| Formula | Symmetry | System | Method | Remark | Result |
|---|---|---|---|---|---|
| rhombohedral Mg3ZnS3Te | R3m | - | HISS | - | atomic volume 24.1 Å³/atom |
| rhombohedral Zn5S3SeTe | R3m | - | Stillinger-Weber (force field) | - | Voigt–Reuss–Hill shear modulus 35.14 GPa; VRH-averaged elastic modulus E 94.39 GPa; stiffness matrix element C11 170.1 GPa; stiffness matrix element C12 86.24 GPa; stiffness matrix element C13 67.32 GPa; stiffness matrix element C33 132.2 GPa |
| SnGe5N8 | F-43m | - | r2SCAN+SOC | - | conduction-band effective mass 0.18 m₀ |
| tetragonal Cs2PbI2At2 | I4/mmm | at 1.5 GPa | r²SCAN | - | lattice parameter a 6.129 Å; crystal density 5.340 g cm⁻³; mean nearest-neighbor separation 3.301 Å; mean distance between the iodine site and the 2 closest atoms 3.064 Å |
| orthorhombic Ru2Pt | Immm | - | HSE06 | - | density of states N(E) averaged over approximately EF ± 0.2 eV 0.575 states/eV per atom; mean magnitude of the group velocity on the Fermi surface 6.441 10⁵ m/s |
| monoclinic AgCdICl2 | Cm | - | r²SCAN | - | atomic volume 30.0 Å³/atom |
| Li7TaO6 | R3 | +2.4% uniaxial strain along [0001] | r²SCAN | - | strain-induced change in total energy 2.501 meV atom⁻¹; tension-positive uniaxial stress 3.634 GPa |
| orthorhombic Mg4YSc3Ir2 | Amm2 | -0.75% biaxial strain in the (010) plane | MS-B86bl | - | strain-induced change in total energy 0.607 meV atom⁻¹; mean in-plane normal stress in the tension-positive convention -0.553 GPa |
| tetragonal W5Nb3 | P-4m2 | - | HSE06 | - | calculated E_gap 0.00 eV |
| monoclinic Mg3Nb2O8 | C2/m | - | HISS | without LO-TO splitting | ω_max(Γ) 898 1/cm |
| hexagonal Ti4GeC2P | P-6m2 | - | PET-OMAD-S (machine-learned potential) | - | Voigt–Reuss–Hill shear modulus 109.2 GPa; VRH-averaged elastic modulus E 268.9 GPa; stiffness matrix element C11 271.7 GPa; stiffness matrix element C12 96.59 GPa; stiffness matrix element C13 113.9 GPa; stiffness matrix element C33 313.1 GPa |
| monoclinic Mg2ZnC3N6 | C2/m | at 16 GPa | HSE06 | - | atomic volume 9.4 Å³/atom |